{"formula": "wurtzite ZnO", "sg": "P63mc", "case": "Vac_Zn–H_i, charge 0, spin 1/2, about C1 symmetry, nucleus: Zn with 4 O at 1.93 to 2.01 Å, 2.01 Å from the atom with the most spin", "xc": "r2SCAN on HSE06 geometries", "C_Q(⁶⁷Zn) [MHz]": 10.9, "spin-up minus spin-down electron count in the atom's Voronoi cell [electrons]": 0.015}